Computed values

## C2H2 adsorbed on bare Mo(110), coverage 0.89 per nm², intact
r²SCAN+rVV10 results
slab deformation energy: 0.11 eV
adsorbate preparation energy: 3.61 eV
adsorbate-surface interaction energy relative to the deformed fragments: -8.19 eV
ΔE_c,nl on adsorption (nonlocal dispersion term): -0.27 eV
ΔZPE_ads: 0.06 eV
highest harmonic wavenumber of the adsorbate: 3023 1/cm

## amorphous Al2O3 bearing 7.2 OH per nm², with adsorbed ClF3, non-dissociative adsorption, θ = 0.90 nm⁻²
r²SCAN+rVV10 results
remark: one small patch, and a learned potential made the glass; the surface is metastable, as it has a lower form; at best metastable, as a reacted form is lower in r2SCAN+rVV10
slab deformation energy: 0.55 eV
adsorbate preparation energy: 0.40 eV
adsorbate-surface interaction energy relative to the deformed fragments: -2.22 eV
ΔE_c,nl on adsorption (nonlocal dispersion term): -0.30 eV
ΔZPE_ads: 0.02 eV
highest harmonic wavenumber of the adsorbate: 631 1/cm